Sn7S6Se (R-3), +0.75% biaxial strain in the (11-20) plane | PET-MAD-S 1.6 (machine-learned potential) | energy relative to the unstrained cell 0.501 meV/atom | mean in-plane stress, positive in tension 0.407 GPa
Na2AgTlF6 (R3), -3% equibiaxial strain in (11-20) | r2SCAN | mean electron mass 0.61 m_e